bare TiN(100) versus amorphous Si3N4 with 4.3 NH2 and 4.3 NH per nm², initial uptake of RuO4 after the inhibitor benzenethiol (100 Pa; a layer with a one-molecule gap in each cell wherever it stays), precursor at 10 Pa by transition-state theory on rev-vdW-DF2//r2SCAN+rVV10 (no better than guessing on published processes) (remark: this method missed its lab check on sticking probabilities; first steps on ideal surfaces, not a film's selectivity; one patch of a glass that a learned potential made; the slab has a lower form; this approach missed its lab check on selectivity; uptake on TiN(100) is rough) → log10 of the uptake rate on TiN(100) over that on Si3N4 (150 °C) 9.5, log10 of the uptake rate on TiN(100) over that on Si3N4 (250 °C) 9.0